{"compound": "the reaction 2 Ru(Me-amd)2(CO)2(g) + 3 SiH4(g) → Ru2Si3(s) + 4 CH3NCCH2(g) + 4 HCN(g) + 4 CO(g) + 12 H2(g)", "system": "Me-amd: N,N'-dimethylacetamidinate", "method": "ωB97M-V with measured sublimation enthalpies and rev-vdW-DF2's formation energy of the solid", "remark": "this method missed its lab check", "heat of reaction at 298 K (ΔH) [eV]": 10.17}
{"compound": "clean TiN(100) surface", "system": "surface Ti atom (bonded to 5 N, and to Cl of the adsorbate; 0.1 Å below the adsorbate-free surface's top heavy atom; one of 2 alike) beside reacted SiMe2Cl2 (split into C2H6ClSi (on Ti) and Cl (on Ti)), at a coverage of 0.86/nm²", "method": "PBEsol ΔSCF on r2SCAN+rVV10 geometries", "remark": "its lab check passed, but had no case like this; its calibration, in a metal, may not carry over; other products may be lower", "Ti 2p3/2 core-level binding energy (CLBE, Fermi-level reference, aligned to one measured peak) [eV]": 454.95}
{"compound": "titanium monosilicide (TiSi)", "space_group": "#62", "system": "Rh at the Ti position", "method": "RPBE on r2SCAN geometries", "remark": "not checked against measurements", "dissolution energy of Rh with elemental bulk Rh and Ti as reference states [eV]": 1.24}
{"compound": "Si(100)-(2×1) with 0.5 ML OH and 0.5 ML H (one of each on every dimer, OH all on one side of the row)", "system": "band of the Mo-Cl stretch of Cl bonded to Mo (mixed with the skeletal bend at Mo bonded to Cl and three O; one mode per cell) at the reacting site before the step O-H* + O-MoO2Cl* → (O)2MoO2* + HCl (earlier: MoO2Cl2 binds at O-H and loses Cl as HCl), cell covering 1.2 square nanometres", "method": "r2SCAN+rVV10", "average interatomic distance in the bonds that stretch [Å]": 2.255, "k∥ (Cartesian, interatomic, along the bond) [eV/Å²]": 16.8, "fraction of the band's vibrational character from the assigned motion [%]": 77}
{"compound": "Ti replacing Ga at the 180° (21-30) DW in wurtzite-phase GaN", "system": "array of kinks spaced 2.5 cells apart on an IDB*, wall moves as the kinks move, defect of charge +1, wall area 87 Å²/defect", "method": "PBEsol on r2SCAN+rVV10 geometries", "remark": "not checked against measurements; uncorrected for its images' field, which can attract the wall", "activation energy for the domain wall to step through the defect (easier direction) [eV]": 0.848, "activation energy for the domain wall to step through the defect (harder direction) [eV]": 0.851, "overall activation energy for the domain wall to cross the defect, easier direction [eV]": 1.287, "overall energy barrier for the domain wall to pass the defect, harder direction [eV]": 1.287}
{"compound": "α-aluminum oxide", "system": "Ga at the Al position paired with La at the Al position, charge -1, spin 1/2, about C1 symmetry, nucleus: Al with 6 O at 1.84 to 1.98 Å, 3.67 Å from the atom with the most spin", "method": "r2SCAN on HSE06 geometries", "remark": "this charge is never the stable one", "Voronoi atomic spin population ρ [electrons]": 0.002}
{"compound": "reaction Rh(acac)(CO)2* → Rh(acac)(CO)* + CO* on Rh(211) precovered with 1.7 acac per nm²", "system": "1.78 nm² cell, acac: acetylacetonate", "method": "optB88-vdW//rev-vdW-DF2", "remark": "the same calculation in rev-vdW-DF2 missed its lab check on clean surfaces' barriers; any barrier to entering the layer is left out", "transition-state level on the energy profile, with the gas-phase reactant as zero [eV]": -2.71}
{"compound": "luzonite AlGa3As4", "system": "C at the Al position, ordered alloy", "method": "G0W0 from r2SCAN + r2SCAN relaxation energies", "remark": "a charge may not be stable; not converged with the cell's size; not checked against measurements", "transition level ε(+1/0) measured from the VBM [eV]": 1.35, "transition level ε(0/-1) measured from the VBM [eV]": 1.38}
{"compound": "hexagonal gallium nitride", "system": "Ca at the Ga position paired with Cd at the Ga position, μ_tot(q = 0) = 0 μB, μ_tot(q = -1) = 1 μB", "method": "HISS", "remark": "the spin is unsure; may be a broken-symmetry spin state; such values missed their lab check", "emission bandwidth at 0 K for electron capture by a center of charge 0 [eV]": 0.43}
{"compound": "monoclinic zirconium dioxide", "system": "C at the O position paired with Sr at the Zr position, charge +1, spin 1/2, on the O site with 3 Zr at a mean 2.09 Å, about C1 symmetry, nucleus: Sr with 6 O at 2.31 to 2.44 Å and 1 C at 2.54 Å, part of the defect, 2.54 Å from the atom with the most spin", "method": "DD-PBE0 on HSE06 geometries", "remark": "this charge is never the stable one", "CQ(⁸⁷Sr) [MHz]": 86.6, "Voronoi atomic spin population ρ [electrons]": 0.013}
{"compound": "β-Si3N4 (0001) surface with NH2 and NH densities of 6.0 and 6.0 nm⁻², respectively", "system": "reaction N-SiH2Cl* + NH3 + NH3 → N-SiH2(NH2)* + NH3·HCl (co-reactant's ligand exchange; following N-H* + SiH2Cl2 → N-SiH2Cl* + HCl; the grafted Si is bonded to one NH of the surface), cell cross-section 1.50 nm² parallel to the surface", "method": "RPBE//r2SCAN+rVV10", "remark": "r2SCAN+rVV10 missed its lab check on barriers", "energy barrier from a local minimum to a saddle point, largest along the path [eV]": 0.55, "ETS − E(separated reactants) [eV]": 0.65, "Ea,rev (largest minimum-to-saddle rise) [eV]": 0.40}
{"compound": "Sc,W co-doped antipolar orthorhombic Pbca HfO2 with 12.5% Sc and 6.25% W on the cation sites", "system": "zero external stress, random alloy modelled by one Hf26Sc4W2O64 SQS", "method": "HSE06 on r2SCAN+rVV10 geometries", "remark": "not checked against measurements", "highest occupied electronic level measured from that of the polar Pca2_1 structure, with energies lined up at the anions [eV]": -0.10, "CBM position referenced to the CBM of the polar Pca21 phase, using anion alignment [eV]": -0.11}
{"compound": "the gas-phase silylation MoHCp(CO)3 + Si2H6 → Mo(SiH3)Cp(CO)3 + SiH4", "method": "ωB97M-V//ωB97X-D3(BJ)", "remark": "not checked against measurements", "activation enthalpy ΔH‡ at 298 K for the singlet pathway from isolated reactants [kJ mol⁻¹]": 273.1}
{"compound": "initially bare tetragonal SrTiO3(001), TiO2-ended, after replacing 9.9 O per nm² by S", "system": "simulation cell with a 1.21 nm² cross-section parallel to the surface", "method": "r2SCAN+rVV10", "remark": "a rebuilt layer, which a real surface needn't reach", "valence band maximum of the slab's upper half relative to vacuum [eV]": -6.66, "lowest empty level of the top half of the slab, measured from vacuum [eV]": -4.66}
{"compound": "ZrO2:Ga (Pca2₁, 6.25% cation-site substitution, 1.56% of O sites vacant for charge balance)", "system": "(001) thin film, in-plane biaxial strain 0%, one Zr30Ga2O63 quasirandom supercell, homogeneous ferroelectric switching along the Pbcm path in which O²⁻ penetrates the cation planes", "method": "r2SCAN+rVV10", "remark": "not checked against measurements", "polarisation switching barrier [meV per formula unit]": 128.8, "energy of the polarization-reversed state with respect to the starting state, for a fixed dopant arrangement [meV per formula unit]": 10.1, "half the switched polarization along c [μC/cm2]": 71.6}
{"compound": "ditungsten carbide (W2C)", "space_group": "#162", "system": "Rh at the W position", "method": "DFT (r2SCAN)", "remark": "not checked against measurements", "dissolution energy of Rh with elemental bulk Rh and W as reference states [eV]": 0.58}
{"compound": "hafnia (HfO2)", "space_group": "#29", "system": "C at the O position paired with Ti at the Hf position, charge +1, spin 1/2, on the O site with 3 Hf at a mean 2.10 Å, about C1 symmetry, nucleus: Hf with 7 O at 2.09 to 2.27 Å, 3.11 Å from the atom with the most spin", "method": "PBEsol on HSE06 geometries", "remark": "this charge is never the stable one; the electron may be partly the host's own", "Voronoi atomic spin population ρ [electrons]": 0.011}
{"compound": "AlAs (110) surface, otherwise clean", "system": "reaction Al(CH3)2* → AlCH3* + CH3* (decomposition of an adsorbed fragment; the group's CH3 moves to a surface Al atom that is bonded to its site, and its Al atom bonds to a surface As atom that is two bonds from its site) at two bonded surface atoms (Al-CH3 and As-Al(CH3)2), cell cross-section 1.36 nm² parallel to the surface", "method": "RPBE//r2SCAN+rVV10", "remark": "not checked against measurements; the surface rearranged as it relaxed", "energy change of the reaction [eV]": -0.14, "reaction energy into the product at the optimal site identified [eV]": -0.11}
{"compound": "α-quartz SiO2(0001) slab at a geminal hydroxyl coverage of 9.7 OH/nm²", "system": "etch step (*O)Si(OH)3 + H2O(g) + H2O(g) → *OH + H2O(g) + Si(OH)4(g) (H2O breaking the last Si-O back bond, with a second H2O as the proton's relay; once the site has reacted with 1 H2O), computational cell spanning 1.44 nm² in the surface plane", "method": "HSE06-D3(BJ)//r2SCAN+rVV10 with a ωB97M-V cluster correction", "remark": "not checked against measurements", "combined adsorption energy E_ads of both molecules in the pre-reaction complex (negative if favourable) [eV]": -1.23}
{"compound": "Si–O bond cleavage in SiF3-OGa(OH)2(H2O) (gallium silicate cluster model) by HF2⁻ in aqueous solution", "system": "3 additional explicit water molecules, 1 M etchant, associative pathway, not the lowest path found", "method": "PBE0-D3(BJ)/SMD//B3LYP-D4", "remark": "this method missed its lab check; the metal has fewer neighbors than in many solids, so may react far more easily than its film; the metal may hold too few waters; forms with a further bridge, which can be much lower, were left out", "activation free energy at 25 °C (largest rise from the reactants or any earlier minimum) [kJ mol⁻¹]": 46.5}
{"compound": "(31-44) twin in hexagonal close-packed titanium", "method": "DFT-PBEsol", "remark": "not checked against measurements; may depend on the cell's size", "work of separation, W_sep [J m-2]": 3.72}
{"compound": "Al3InP4", "space_group": "#215", "system": "Mn at the In position, ordered structure, atoms exchanged with the bulk elements", "method": "rev-vdW-DF2 with HSE06 band edges", "remark": "not checked against measurements", "E_form (EF at midgap) [eV]": 0.74, "favored charge state for the Fermi level at the gap center [e]": -1}
{"compound": "O vacancy with added F near the amorphous HfO2/amorphous InGaZn4O7 interface", "system": "1.8 angstroms inside the HfO2 (amorphous) from interface 1", "method": "hybrid DFT (HSE06)", "remark": "one site in one model; the defect moves or rebonds away from this site; a lower structure may be missing; not checked against measurements", "binding energy of F relative to interstitial F at 4.1 Å into the amorphous HfO2, positive for bound, EF at the a-InGaZn4O7 VBM [eV]": 0.04, "fluorine binding energy with respect to interstitial F 4.1 Å into amorphous HfO2 (positive = bound), Fermi level in the middle of the amorphous InGaZn4O7 band gap [eV]": 0.04}
{"compound": "aqueous cleavage of the Si-C bond of SiF3-CH=CH2 (a cluster model of a low-k film, as made or after a plasma) by acid hydrolysis with H3O⁺", "system": "3 additional explicit H₂O, etchant at 1 mol L⁻¹, associative reaction path", "method": "r2SCAN-D4/SMD//B3LYP-D4", "remark": "this method missed its lab check; the change with temperature is unreliable; probably too high, as the hydronium must stay beside the bond", "log10 of the per-bond transition state theory rate in s⁻¹ at 80 °C in 1 M etchant": -7.3, "log10 of the per-bond transition state theory rate in s⁻¹ at 160 °C in 1 M etchant": -5.5}
{"compound": "the reaction MoOCl3* → MoOCl2* + Cl* on Si-terminated Mo3Si(110) precovered with 17.7 Si per nm²", "system": "1.35 nm² cell", "method": "optB88-vdW//rev-vdW-DF2", "remark": "the same calculation in rev-vdW-DF2 missed its lab check on clean surfaces' barriers; the surface itself rearranges; the layer rearranges into a higher form than its reference, and a lower one may exist; the search may have missed a lower arrangement of the layer; only an estimate, as no saddle converged", "reverse reaction barrier with respect to separately adsorbed products [eV]": 0.39, "transition-state level on the energy profile, with the gas-phase reactant as zero [eV]": -2.80, "TS energy shift, covered minus clean surface, gas-referenced [eV]": 0.26}
{"compound": "cubic Y2O3", "space_group": "Ia-3", "system": "Ca on Y's site next to F on O's site, charge +1, spin 1/2, on the Y site with 6 O at a mean 2.28 Å, about C1 symmetry, nucleus: Y with 6 O at 2.22 to 2.31 Å, 2.31 Å from the atom with the most spin", "method": "r2SCAN on HSE06 geometries", "Voronoi atomic spin population ρ [electrons]": -0.011}
{"compound": "an adatom of Zn on free-standing monolayer 2H-MoS2", "method": "dielectric-dependent range-separated hybrid r2SCAN", "favoured charge state q for EF in the middle of the gap [e]": 0.00, "maximum stable charge state [e]": 1, "stable charge state, min. [e]": 0.00}
{"compound": "glassy Ga2O3", "system": "O atom (bonded to 3 Ga at 1.80 to 1.94 Å), quenched, defect-free, sample ID 7", "method": "DFT (r2SCAN)", "remark": "such values missed their lab check; a learned potential made the glass; the sign means little, as η is near 1", "nuclear quadrupole coupling constant C_Q of ¹⁷O [MHz]": -5.11, "EFG asymmetry parameter η": 0.97}
{"compound": "the reaction SiCl2N(CH3)2* → N(CH3)2* + SiCl2* on Sc/Si-terminated ScSi(010) (axes c < a < b)", "method": "harmonic transition-state theory on RPBE//rev-vdW-DF2", "remark": "further bonds break past the saddle", "log10 of the forward rate coefficient in s⁻¹ at 200 °C": 4.5, "log10 of the forward rate coefficient in s⁻¹ at 300 °C": 6.0, "log10 of the forward rate coefficient in s⁻¹ at 400 °C": 7.1, "log10(k_rev/s⁻¹) at 300 °C, per site at unit coverages": 2.9}
{"compound": "WO3 with an amorphous structure", "system": "one He atom, at the bottleneck in one periodic cell, closest contact 3.43 Å between He of the gas and O of the glass, opening centred 3.44 Å from the nearest atom of the undisturbed structure", "method": "PBE0-D3(BJ) on r2SCAN+rVV10 geometries", "remark": "not checked against measurements; a learned potential made the glass; its cells are open ones, with large voids; the top is approximate, as no saddle converged", "Ea for permeation (highest transition state on the easiest route through the glass vs. the free gas) [eV]": -0.02, "Ea for diffusion (highest transition state on the easiest route through the glass vs. the most stable site) [eV]": 0.02}
{"compound": "the reaction MoF6* → MoF5* + F* on Si-terminated tetragonal MoSi2(112) precovered with 7.3 F per nm²", "system": "1.24 nm² cell", "method": "harmonic transition-state theory on RPBE//rev-vdW-DF2", "remark": "the surface itself rearranges; the layer rearranges into a higher form than its reference, and a lower one may exist; may include a further rebuilding of the surface; any barrier to entering the layer is left out; the saddle is mainly another motion than the bond's breaking; may be too fast, as any rise to the separated fragments isn't counted", "log₁₀ of the reaction probability per gas-surface collision at 300 °C, without blocking by the layer": -8.5}
{"compound": "cubic zinc-blende GaN with 25% of the cations substituted by Ca and 25% by Ge", "system": "zero external stress, random alloy modelled by one Ga24Ca12Ge12N48 SQS", "method": "HSE06 on r2SCAN+rVV10 geometries", "remark": "not checked against measurements", "valence band edge relative to the wurtzite VBM, with levels aligned at the anions [eV]": 0.16, "conduction band minimum relative to that of the wurtzite phase, anion-aligned [eV]": -0.01}